DFT results

Formula & Symmetry & Theory & Electron effective mass m* [mₑ] \\
\hline
Hf2N2S & P63/mmc & PBE+SOC & 0.45 \\